Compound  Symmetry  System  Theory  RPBE formation energy with respect to the mixture of competing phases [meV per atom]
Ta3WC3  R3m  compare: mixture  RPBE against the same mixture  21
tetragonal BiZnO₂Cl  P4mm, #99  compare: mixture  RPBE against the same mixture  7
tetragonal KOH·2H₂O  P4mm, #99  compare: mixture  RPBE against the same mixture  3
tetragonal V₄C₂N  P4₁22, #91  compare: mixture  RPBE against the same mixture  31
trigonal NaLa₂PS₂  P-3m1, #164  compare: mixture  RPBE against the same mixture  3
Hf2S  P63/mmc  compare: mixture  RPBE against the same mixture  -40
Sc3CNF2  P21/m  compare: mixture  RPBE against the same mixture  14
rhombohedral KNi₂S₃  R-3m, #166  compare: mixture  RPBE against the same mixture  -16